First-principles data

Calculations on Pt₂BP₇F₂₄ (11-20) (#160) with r2SCAN+rVV10 yield an ionization potential of 7.0 eV.
Calculations on the (001) surface of BiAsSe (Pnma) with r2SCAN+rVV10 yield a surface energy of 0.6 J/m².
Calculations on FeCo4Ni5 (Cmmm) with r2SCAN meta-GGA yield a net magnetic moment of 1.4 μB per atom.
With r2SCAN+D4, we obtain for Hf₂(OH)₂C (#166) a density of 9.52 g/cm³ and a states at Fermi level of 0.156 per eV per atom.
With r2SCANh, we obtain for Y₁₆MnGa₁₅O₄₈ (yttrium manganese gallium oxide) (#6) a volume of 12 Å³ per atom.
Calculations on CoGeO₄ (100) (#65) with RPBE yield an adsorption energy of Cl by RPBE of 0.75 eV.
Calculations on ordered Hg₀.₅Zn₀.₅Se₀.₇₅S₀.₂₅ (012) (#5) with r2SCAN+rVV10 yield a surface energy of 0.4 J/m².
With PBEsol, at the ground state's structure, we obtain for ordered Na₀.₅Li₀.₅CaLuSiO₄F₂ (#142) an estimated depth of Ce³⁺'s 5d level below the conduction band of 1.23 eV.
With r2SCAN meta-GGA, we obtain for Pt11Ge6 (Imm2) a volume of 16 Å³ per atom.
With r2SCAN meta-GGA, we obtain for a neutral N vacancy in Na2B5C2N3 (C2/c) a change of the net moment by a vacancy of 1 μB.
With HSE06 with spin-orbit coupling where it matters, at 300 K, we obtain for BeGeN2 (I-42d) a density-of-states mass of the electrons in HSE06 of 0.63 mₑ.
With r2SCAN meta-GGA, we obtain for pyrite-type MgSe₂ (#205) a net magnetic moment of 0.0 μB per atom.
Calculations on Th₄Ge₃Bi (001) (#47) with RPBE yield an adsorption energy of whole NH3 in RPBE of -0.76 eV.
Calculations on LiSbTe₂ (20-21) (#164) with r2SCAN+rVV10 (remark: perhaps lowered by a distortion) yield a surface energy of 0.4 J/m².
With HSE06 hybrid DFT, we obtain for Tl₂GeO₃ (#4) (nonmagnetic calculation) a calculated band gap of 2.6 eV.
With r2SCAN meta-GGA, we obtain for W₃Te₂Se₄ (#8) a net magnetic moment of 0.0 μB per atom.
With r2SCAN meta-GGA, we obtain for AlTaO4 (I41/a) a bulk modulus of 258 GPa.
With r2SCAN+rVV10, without spin-orbit coupling, at 300 K, we obtain for Ga₂S₃ (gallium sulfide) (#44) a density-of-states mass of the electrons of 1.10 mₑ and a density-of-states mass of the holes of 2.79 mₑ.
Calculations on Rb4Tl2PbHg8CdS16 (F222) with r2SCAN+rVV10 yield a formation energy of -0.5 eV per atom.
With r2SCANh, we obtain for YAl₂N₃ (yttrium aluminum nitride) (#36) a calculated least direct gap of 3.50 eV, a calculated band gap with spin-orbit coupling of 3.32 eV, a density of 4.15 g/cm³ and an energy above competing phases of 101 meV/atom.
Calculations on CsTaWN₄ (cesium tantalum tungsten nitride) (#173) with r2SCAN+rVV10 yield a density of 6.27 g/cm³, an energy above competing phases of 28 meV/atom and a cohesive energy of 6.12 eV/atom.
With r2SCAN meta-GGA, we obtain for LiB₄ (lithium boride) (#141) a density of 1.99 g/cm³, an energy above competing phases of 261 meV/atom, a cohesive energy of 5.24 eV/atom and a states at Fermi level of 0.09 per eV per atom.
Calculations on ZrRhGe (zirconium rhodium germanide) (#216) with r2SCAN meta-GGA yield a net magnetic moment of 0.0 μB per atom.
With r2SCAN+rVV10, we obtain for the (100) surface of CdS2 (P21/c) a surface energy of 0.5 J/m².
With r2SCAN meta-GGA, we obtain for the (001) surface of Cu₂FeS₃ (copper iron sulfide) (#9) (slab: large) an adsorption energy of COOH by r2SCAN of -0.89 eV, an adsorption energy of HCOO by r2SCAN of -1.11 eV and an adsorption energy of COOH less that of HCOO by r2SCAN of 0.22 eV.
With r2SCAN+rVV10, we obtain for KBa₂Ge₃SbSe (#12) a net magnetic moment of 0.0 μB per atom.
Calculations on RaAcS₂ (radium actinium sulfide) (#166) with r2SCAN meta-GGA yield a net magnetic moment of 0.0 μB per atom.
With HSE06 hybrid DFT, we obtain for CaMgS₂ (calcium magnesium sulfide) (#156) a calculated least direct gap of 3.80 eV.
Calculations on Zr₂₅Pd₃Ge₁₂ (zirconium palladium germanide) (#193) with a learned potential, on a structure that the potential relaxed and DFT didn't yield a volume by a learned potential, on a structure that it relaxed and DFT didn't of 19.55 Å³ per atom, a formation energy by a learned potential, on a structure that it relaxed and DFT didn't of -0.760 eV per atom and an energy above rivals by a learned potential, on a structure that it relaxed and DFT didn't of 46 meV per atom.
Calculations on Al₄CO₄ (010) (#36) with r2SCAN+rVV10 yield a semilocal ionisation energy of 7.51 eV and a semilocal electron affinity of 3.25 eV.
Calculations on SrCa₂GeS₄ (#8) with r2SCAN meta-GGA yield a density of 3.13 g/cm³, an energy above competing phases of 57 meV/atom and a cohesive energy of 4.60 eV/atom.
Calculations on LiRhP2O7 (P21) with r2SCAN+D4 yield a bulk modulus of 82 GPa.